Calculations on NaBaSF (space group P4/nmm) (+3.6% uniaxial strain along [001], other dimensions held) with HSE06 yield a calculated E_gap of 4.13 eV.